1. theta-Al2O3 (C2/m), N on O's site, charge +2, spin 1/2, on the O site with 3 Al at a mean 1.83 Å, about C1 symmetry: DD-PBE0 on HSE06 geometries spin population summed over all Al atoms 0.01 electrons, spin population summed over all N atoms 0.73 electrons, spin population summed over all O atoms 0.26 electrons